| crystal | symmetry | case | lab value | method | remark | result |
|---|---|---|---|---|---|---|
| Li<sub>4</sub>ZnN<sub>2</sub>(11-20) surface | R-3m | 3.6 Å thick layer | - | HSE06 | - | electron affinity 1.87 eV |
| 4H-Ag | P63/mmc | (11-20) surface, 8.6 Å film | Ag (Fm-3m): mean surface energy 1.14 J/m² | GGA-PBEsol | - | surface energy 1.13 J/m2 |
| Zr<sub>3</sub>NbCu<sub>2</sub> | P4/mmm | - | - | HSE06 | - | density of states within about 0.4 eV of the Fermi level 0.954 states/eV per atom |
| In<sub>4</sub>Ga<sub>2</sub>As<sub>3</sub>Sb<sub>3</sub> | P1 | neutral In on the As site (InAs) (site 3 of 3), supercell size: 36 atoms, reference: pure elements | - | SCAN+rVV10 | doubtful: it includes the strain energy of another functional's geometry | defect formation energy 1.63 eV |
| Zr<sub>7</sub>TiCo<sub>2</sub>Ag<sub>6</sub> | I4mm | - | - | r²SCAN | doubtful | volume 18.6 Å³/atom |
| CaAuInGa(110) surface | Cmc2<sub>1</sub> | 4.2 Å thick layer | - | r²SCAN | - | surface energy 0.92 J/m2 |
| CaCuSn | Pnma | As-for-Sn substitution (AsSn), on 1 of 8 sublattice sites | - | r²SCAN+SOC | - | density of states within about 0.4 eV of the Fermi level 0.383 states/eV per atom |
| Mg3Rh2Zn4 | C2/m | (001) surface, 7.7 Å film | - | HSE06 | - | work function 3.18 eV |
| NiCu<sub>2</sub> | P-3m1 | - | - | r²SCAN+rVV10 | - | density of states within about 0.2 eV of the Fermi level 0.560 states/eV per atom; mean Fermi velocity 5.036 10⁵ m/s |
| BaSrAgSbO6 | I-4 | - | - | r²SCAN | doubtful | mean electron mass 1.90 m_e |
| InAl<sub>2</sub>AsSb<sub>2</sub>(010) surface | Imm2 | 6.5 Å thick layer | - | HSE06 | - | electron affinity 4.78 eV |
| Nb3WS8 | R-3m | - | - | r²SCAN+D3(BJ) | - | energy of formation -1.09 eV/atom |
| NiSn<sub>2</sub>(010) surface | Pnma | 8.0 Å thick layer | - | r²SCAN | - | work function 4.46 eV |
| CsPdBr<sub>3</sub>(010) surface | C2/m | 21.4 Å thick layer | - | HSE06 | - | mean distance to the nearest neighbour 2.686 Å; distance between the film's outermost nuclei 19.84 Å; shortest distance between two atoms 2.417 Å |
| UWC<sub>2</sub>(001) surface | Pnma | 16.5 Å thick layer | - | r²SCAN | - | density of states within about 0.2 eV of the Fermi level 0.914 states/eV per atom |
| zinc oxide | Cm | - | ZnO (P63mc): density 5.61 g/cm³ (bulk) | GGA-PBEsol | - | lattice constant a 5.594 Å; lattice constant b 3.231 Å; lattice constant c 10.66 Å; density 5.702 g/cm³; mean distance to the nearest neighbour 1.974 Å; mean distance from Zn to its 4 nearest neighbours 1.974 Å |
| In<sub>3</sub>Se<sub>4</sub> | - | Pb-for-In substitution (PbIn) (6-fold site) in a sheet, on 1 of 12 sublattice sites | - | r²SCAN | - | lattice constant a 4.023 Å; height between the outermost atoms 9.851 Å; mean distance from the doped site to its 6 nearest neighbours 2.968 Å; change in area per atom 0.718 % |
| Hf<sub>2</sub>RuSi<sub>2</sub>(010) surface | C2/m | 8.0 Å thick layer | - | optPBE-vdW | doubtful: it includes the strain energy of another functional's geometry | surface energy 2.45 J/m2 |
| Ba<sub>2</sub>BiTaO<sub>6</sub> | C2/m | As-for-Bi substitution (AsBi), on 1 of 4 sublattice sites | - | BEEF-vdW | doubtful: it includes the strain energy of another functional's geometry | substitution energy 0.01 eV |
| BaZn2 | Imma | (110) surface, 6.3 Å film | - | AM05 | - | work function 1.25 eV |
| AgCd<sub>2</sub>InSe<sub>4</sub> | I-42m | Hg-for-Ag substitution (HgAg), on 1 of 4 sublattice sites | - | r²SCAN+rVV10+SOC | - | substitution energy 0.74 eV |
| V3Mo2Cr4 | P-3m1 | - | - | N12 | - | density of states within about 0.2 eV of the Fermi level 0.615 states/eV per atom |
| WSb<sub>2</sub>S(010) surface | C2/m | 4.8 Å thick layer | - | LDA | doubtful: it includes the strain energy of another functional's geometry | surface energy 1.06 J/m2 |
| Ti<sub>5</sub>C<sub>3</sub>Si<sub>2</sub> | R-3m | Ta-for-Ti substitution (TaTi) (site 1 of 3), on 1 of 20 sublattice sites | - | PET-OMAD-S (machine-learned potential) | - | substitution energy 0.08 eV |
| NbPdSi | Pnma | - | - | r²SCAN | - | volume 15.1 Å³/atom |
| In15Ga9Te12As2Se10 | Cm | close pair | - | HSE06+D3(BJ) | doubtful: the cells may differ in a second way, such as a distortion that only some of them made, so their differences needn't come from the stated change | calculated widest gap near the Fermi level 0.822 eV; calculated gap between filled and empty levels 0.822 eV |
| ScZr<sub>4</sub>N<sub>5</sub> | I4/m | - | - | GGA-PBEsol | - | volume 11.6 Å³/atom |
| silver aluminum sulfide | P3m1 | Co-for-Ag substitution (CoAg), 11.1% Co doping | - | GGA-PBEsol | - | net spin moment of the cell 2 μB; largest spin moment on one atom 1.648 μB |
| tantalum hemicarbide | Pnma | - | - | r²SCAN | - | elastic Debye temperature 450.6 K |
| Cd<sub>4</sub>MnS<sub>4</sub>Se(100) surface | I-4 | 9.2 Å thick layer | - | HSE06 | - | ionization energy 6.03 eV |
| ScRhCu<sub>2</sub> | P4/mmm | Fe-for-Rh substitution (FeRh), on 1 of 8 sublattice sites | - | r²SCAN | - | lattice constant a 3.689 Å; lattice constant c 4.063 Å; mean distance from the doped site to its 12 nearest neighbours 2.666 Å; change in volume per atom -0.825 % |
| MnAuSe<sub>4</sub> | P2/m | - | - | optB88-vdW | - | density of states within about 0.4 eV of the Fermi level 0.402 states/eV per atom; spin polarisation near the Fermi level -54.22 %; largest spin moment on one atom 2.145 μB |